Calculated properties

rev-vdW-DF2//r2SCAN+rVV10 run on Si(110), with one H on each top Si atom, after adsorbing 0.8 HCl per nm², removal of one surface atom as SiCl(g), 1.25 nm² cell (remark: not checked against measurements; a rebuilt layer, which a real surface needn't reach; an upper bound) finished: removal energy at the easiest site found, with any ligands taken from the surface = 5.25 eV
r2SCAN+rVV10 run on initially clean Al(111) after adsorption of 1.2 H atoms per nm², removal of one surface atom as Al(g), simulation cell with a 0.83 nm² cross-section parallel to the surface (remark: not checked against measurements; an upper bound) finished: removal energy at the easiest site found, with any ligands taken from the surface = 4.11 eV